First-principles data

compound; symmetry; method; remark; mixing enthalpy with respect to P-3m1 Ba3Zr2PbO9 and P-3m1 Sr3Zr2PbO9 [meV/atom]
Ba2SrZr2PbO9; P-3m1; DFT-PBEsol; doubtful: the cell and its end members may not have kept one structure; -0.391